Computed values

| formula | space group | system | method | remark | energy of substitution [eV] |
|---|---|---|---|---|---|
| LaTi3O7 | P21/m, no. 11 | chlorine incorporated on the oxygen sublattice (site 5 of 7), 1/28 substitution | MACE-MPA-0 (machine-learned potential) | - | 4.13 |
| CdHgZnS3 | P21 | Sn substituting for Hg, 1 in 6 | r2SCAN+SOC | doubtful: it includes the strain energy of another functional's geometry | 0.53 |